{"formula": "Ca2 F1 Ga2 Ge1 In1 O12 Si2", "sg": "P2₁/m", "xc": "hybrid DFT (HSE06)", "calculated band gap [eV]": 5.15}
{"formula": "N4 Si2 Ti1", "sg": "P6₃/mmc", "xc": "hybrid DFT (HSE06)", "calculated band gap [eV]": 2.72}